{"formula": "reaction Ru(dmbd)* + O* → Ru(CH3C(CH)C(CH2)CH3)* + OH* on Ru(10-11)", "case": "dmbd: 2,3-dimethylbutadiene", "xc": "r2SCAN+rVV10//rev-vdW-DF2", "remark": "this method puts whole depositions too far uphill", "energy of reaction with all species adsorbed separately [eV]": 0.16}
{"formula": "elementary step CH₃CH₂CH₃* + * → CH₃CH₂CH₂* + H* on Mo(321)", "xc": "RPBE//rev-vdW-DF2", "remark": "not checked against measurements", "energy of reaction with all species adsorbed separately [eV]": -0.76}
{"formula": "the reaction MoCp(NH)* → MoCpN* + H* on Mo/N-terminated β-Mo2N(001)", "xc": "RPBE//rev-vdW-DF2", "remark": "this method puts whole depositions too far uphill", "energy of reaction with all species adsorbed separately [eV]": 0.52}
{"formula": "clean (111) facet of Cu", "case": "reaction Ru(EtCp)2 → C14H17Ru* + H* (by C-H scission; Ru(EtCp)2 = bis(ethylcyclopentadienyl)ruthenium) at a full inhibitor layer of ethanol (bound by EtOH → C2H5O* + ½ H2; 4.7 per nm²), less one molecule per cell,, 1.48 nm² cell", "xc": "optB88-vdW//r2SCAN+rVV10", "remark": "not checked against measurements; the inhibitors move aside, over an unknown barrier", "reaction energy from the separated reactants to the adsorbed products [eV]": -0.23}
{"formula": "non-crystalline SiO₂ with 4.1 surface OH groups per square nanometer", "case": "reaction [C4H9O3P]H* + HfCl4 → [C4H9O3P]HfCl3* + HCl at a full inhibitor layer of butylphosphonic acid (bound by BuPO3H2 + OH* → PC4H10O3* + H2O; 3.4 per nm²), 1.45 nm² cell", "xc": "r2SCAN+rVV10", "remark": "not checked against measurements; a chelated product may be lower; one patch of a glass that a learned potential made; the separated products may be too high; the slab has a lower form", "reaction energy including product desorption, relative to the separated reactants [eV]": -0.82}
{"formula": "non-crystalline Al₂O₃ with 7.2 surface OH groups per square nanometer", "case": "reaction C2H3O2* + H* → AcOH at a full inhibitor layer of acetic acid (bound by AcOH + OH* → C2H3O2* + H2O; 5.4 per nm²), 1.11 nm² cell", "xc": "HSE06-D3(BJ)//r2SCAN+rVV10", "remark": "r2SCAN+rVV10 missed its lab check on layers' densities and losses; one patch of a glass that a learned potential made; the slab has a lower form", "reaction energy before product desorption [eV]": 1.32}
{"formula": "Ge-terminated Si(001)-(2×1), clean apart from the reaction site, with Ge as the top atomic layer", "case": "reaction SiH2Cl* → SiHCl* + H* (decomposition of an adsorbed fragment; the group's H moves to a surface Ge atom that is three or more bonds from its site, and its Si atom bonds to a surface Ge atom that is three or more bonds from its site) at the two atoms of one dimer (Ge-SiH2Cl and Ge-Cl), 2.36 nm² cell", "xc": "RPBE//r2SCAN+rVV10", "remark": "not checked against measurements", "ΔEr (product at best site found) [eV]": -0.02}
{"formula": "elementary step CNH₂* + * → CNH* + H* on Ni(111)", "xc": "optB88-vdW//rev-vdW-DF2", "remark": "not checked against measurements", "energy of reaction with all species adsorbed separately [eV]": 0.12}
{"formula": "surface reaction BF* + H* → HF* + B* on the Rh(211) surface", "xc": "r2SCAN+rVV10//rev-vdW-DF2", "remark": "not checked against measurements; the slab's lower magnetic state isn't used", "energy of reaction with all species adsorbed separately [eV]": 1.49}
{"formula": "H abstraction from NH₃* forming NH₂* and H* on Ir(111) functionalized with 3.1 acac per nm²", "case": "1.61 nm² cell, acac: acetylacetonate", "xc": "r2SCAN+rVV10//rev-vdW-DF2", "remark": "not checked against measurements; the layer rearranges into a higher form than its reference, and a lower one may exist; the layer rearranges into a lower form than its reference; the layer has a lower arrangement that the search missed; the search may have missed a lower arrangement of the layer", "energy of reaction with all species adsorbed separately [eV]": 0.76}
{"formula": "CH₃O* dissociation into HCHO* and H* on the Si-terminated C49-TiSi₂(021) surface (a < c < b)", "xc": "optB88-vdW//rev-vdW-DF2", "remark": "not checked against measurements; the surface itself rearranges", "energy of reaction with all species adsorbed separately [eV]": 0.39}
{"formula": "amorphous TiO2 with 4.1 OH per nm²", "case": "reaction C5H7O2* + H* → Hacac at a full inhibitor layer of acetylacetone (enol) (bound by Hacac + OH* → C5H7O2* + H2O; 2.0 per nm²), 1.46 nm² cell", "xc": "HSE06-D3(BJ)//r2SCAN+rVV10", "remark": "r2SCAN+rVV10 missed its lab check on layers' densities and losses; one patch of a glass that a learned potential made", "reaction energy before product desorption [eV]": 0.27, "reaction energy to the separated products [eV]": 1.90, "desorption energy of the gaseous by-product [eV]": 1.63}
{"formula": "reaction Cu(CH3N(CH3)CH2C(CH3)O)(dmap)* → Cu(dmap)* + CH3N(CH3)CH2C(CH3)O* on Al-terminated θ-CuAl2(001)", "case": "dmap: 1-dimethylamino-2-propoxide", "xc": "rev-vdW-DF2", "remark": "this method puts whole depositions too far uphill; a bond is so stretched that an adsorbate may be little more than its pieces", "energy of reaction with all species adsorbed separately [eV]": -0.92}
{"formula": "β-Si3N4(0001) with 6.0 NH2 and 6.0 NH per nm²", "case": "etch step (*N)2SnF2 + HCl(g) → (*N)SnClF2 + *NH (HCl breaking the Sn-N back bond; once the site has reacted with 1 HF; Sn in place of the reacting Si atom; the site also has a dative bond to *NH2), 1.50 nm² cell", "xc": "HSE06-D3(BJ)//r2SCAN+rVV10", "remark": "not checked against measurements", "reaction energy from separated reactants to product [eV]": -0.17}
{"formula": "reaction CHCHCO* + O* → CCHCO* + OH* on the Co(0001) surface", "xc": "rev-vdW-DF2", "remark": "not checked against measurements", "energy of reaction with all species adsorbed separately [eV]": 0.33}
{"formula": "surface reaction CH₃C(CH)CH(a) → CH₂C(CH)CH(a) + H(a) on the Si termination of hexagonal MoSi₂(101̄1)", "xc": "optB88-vdW//rev-vdW-DF2", "remark": "not checked against measurements", "energy of reaction with all species adsorbed separately [eV]": 0.27}
{"formula": "elementary step CH₂CNC* → CH₂C* + CN* on CoSi(100) with mixed Co/Si termination", "xc": "RPBE//rev-vdW-DF2", "remark": "not checked against measurements", "energy of reaction with all species adsorbed separately [eV]": 0.40}
{"formula": "hydroxylated monoclinic ZrO2(-111), with 4.5 bridging OH per nm²", "case": "reaction [C5H7O2]* + MoCl5 → Cl* + [C5H7O2]MoCl4* at a full inhibitor layer of acetylacetone (enol) (bound by Hacac + OH* → C5H7O2* + H2O; 3.0 per nm²), less one molecule per cell,, 1.33 nm² cell", "xc": "rev-vdW-DF2//r2SCAN+rVV10", "remark": "not checked against measurements; other bonds change too; the reference layer relaxed to a lower form", "reaction energy from the separated reactants to the adsorbed products [eV]": 0.10}